formula & space group & theory & volume [Å³/atom] \\
\hline
monoclinic Cl2Xe & P2/c & r²SCAN+D3 & 39.0 \\
trigonal BaBiGa & P-3m1 & r²SCAN+rVV10 & 33.6 \\
V2BC & Cmcm & r2SCAN & 9.1 \\
orthorhombic BaK2Pb & Pmmn & r2SCAN & 45.7 \\